Simulation summary

[DFT-HSE06] wurtzite AlN, Zr–Sc defect pair (Zr_Al–Sc_Al), charge 0, spin 1/2, about C1 symmetry, nucleus: N with 2 Al at 1.83 to 1.84 Å, 1 Zr at 2.04 Å and 1 Sc at 2.06 Å, 2.04 Å from the atom with the most spin: isotropic ¹⁴N hyperfine coupling a = -1.12 MHz, axial ¹⁴N hyperfine coupling b (A∥ = a + 2b) = 1.96 MHz, quadrupole coupling eQVzz/h of ¹⁴N = 0.91 MHz, field-gradient asymmetry η = 0.21, net spin on the atom (in its Voronoi cell) = 0.051 electrons, net p spin on the atom (in its PAW sphere) = 0.007 electrons
[PBEsol on HSE06 geometries] BN (F-43m), vacancy–C defect pair (V_N–C_B), charge +1, spin 1/2, about C3v symmetry, nucleus: N with 1 C at 1.47 Å and 3 B at 1.58 to 1.59 Å, 1.47 Å from the atom with the most spin, mean of 3 alike: isotropic ¹⁴N hyperfine coupling a = 1.34 MHz, axial ¹⁴N hyperfine coupling b (A∥ = a + 2b) = 1.92 MHz, quadrupole coupling eQVzz/h of ¹⁴N = 2.19 MHz, net spin on the atom (in its Voronoi cell) = 0.025 electrons
[DD-PBE0 on HSE06 geometries] hexagonal GaN, Ru atom occupying a Ga lattice site (Ru_Ga), charge -1, spin 2, about Cs symmetry, nucleus: N with 3 Ga at 1.89 to 1.91 Å and 1 Ru at 2.16 Å, 2.16 Å from the atom with the most spin (remark: the ground state is unsure): isotropic ¹⁴N hyperfine coupling a = 5.01 MHz, axial ¹⁴N hyperfine coupling b (A∥ = a + 2b) = 0.84 MHz, quadrupole coupling eQVzz/h of ¹⁴N = -0.88 MHz, net spin on the atom (in its Voronoi cell) = 0.161 electrons
[r2SCAN on HSE06 geometries] HfZrO4 (Pc), C on O's site next to N on O's site, polar orthorhombic phase, Hf and Zr in alternate (001) planes, charge 0, spin 1/2, on the O site with 2 Hf and 2 Zr at a mean 2.19 Å and the O site with 2 Hf and 2 Zr at a mean 2.19 Å, about C1 symmetry, nucleus: N with 1 C at 1.43 Å, 2 Zr at 2.15 to 2.17 Å and 2 Hf at 2.41 to 2.56 Å, part of the defect, 1.43 Å from the atom with the most spin (remark: in a test radical the isotropic part was over 25% off the all-electron value): isotropic ¹⁴N hyperfine coupling a = 8.60 MHz, axial ¹⁴N hyperfine coupling b (A∥ = a + 2b) = 7.38 MHz